First-principles data

[PET-MAD-S 1.6 (machine-learned potential)] LaYSi (space group I4/mmm): atomic volume = 27.8 Å^3/atom
[DFT (PBE)] GaInSb₂ (space group P3m1), (112̄0)-oriented surface, 9.1-Å-thick slab: E_surf = 0.30 J/m2
[r²SCAN+rVV10] MoSSe (space group P3̄m1), nanosheet, layer number N = 1 (remark: doubtful): electron affinity = 4.43 eV
[DFT (PBEsol)] Zr₃Co₂Ni₂Si₅ (space group Pmm2): N(E) within ~0.4 eV of E_F = 0.391 states/eV per atom
[DFT-LDA] R-Nb₂O₅, (100)-oriented surface, 12.9-Å-thick slab (remark: doubtful: it includes the strain energy of another functional's geometry): E_surf = 0.95 J/m2
[HSE06 hybrid DFT] rock salt CdS, (001)-oriented surface, 13.6-Å-thick slab: ionization potential = 5.63 eV; vs lab value: CdS (P63mc): ionisation energy = 7.21 eV
[vdW-DF-cx] alpha-SnO, nanosheet, layer number N = 1: ionization potential = 5.50 eV; vs lab value: SnO (P4/nmm): ionisation energy = 4.65 eV (film, p-type, measured in air, photoelectron spectroscopy in air)
[SevenNet-0+D3(BJ) (machine-learned potential)] SiGe (space group Cm), neutral interstitial Li, -2% equibiaxial strain in (112̄0) ∥ cubic {110}, supercell size: 32 atoms, μ at the Ge-rich limit: defect formation enthalpy ΔH_f = -0.28 eV